{"compound": "Al5Sb4As", "space_group": "R3m", "method": "PBE+D3(BJ)", "hole conductivity effective mass (directional harmonic mean) [mₑ]": 0.193}
{"compound": "ordered Ga0.5Al0.5Sb", "space_group": "P3m1, no. 156", "system": "uniaxial strain ε = -1.5% along [11-20]", "method": "PBE+D3", "hole conductivity effective mass (directional harmonic mean) [mₑ]": 0.101}
{"compound": "LiCoOSe", "space_group": "R3m, no. 160", "system": "1.5 GPa", "method": "PBE+U", "remark": "doubtful", "hole conductivity effective mass (directional harmonic mean) [mₑ]": 3.493}
{"compound": "HfSiO4", "space_group": "Ima2", "system": "at 3 GPa", "method": "revTPSS", "remark": "doubtful", "hole conductivity effective mass (directional harmonic mean) [mₑ]": 2.228}
{"compound": "PbSnO3", "space_group": "P4mm", "system": "on the lattice of PbTiO3", "method": "DFT (LDA)", "hole conductivity effective mass (directional harmonic mean) [mₑ]": 0.673}
{"compound": "sodium tellurite", "space_group": "Pma2, no. 28", "system": "uniaxial strain ε = +0.75% along [100]", "method": "DFT-PBEsol", "hole conductivity effective mass (directional harmonic mean) [mₑ]": 1.789, "E(ε) − E(0) [meV/atom]": 0.255, "applied uniaxial stress (σ > 0 for tension) [GPa]": 0.644}
{"compound": "Cd7SeSTe5", "space_group": "Cm", "method": "DFT-r2SCAN", "hole conductivity effective mass (directional harmonic mean) [mₑ]": 0.221}
{"compound": "Ba3HfTi2O9", "space_group": "P4/mmm, no. 123", "system": "6 GPa", "method": "DFT-PBEsol", "remark": "doubtful", "hole conductivity effective mass (directional harmonic mean) [mₑ]": 1.115}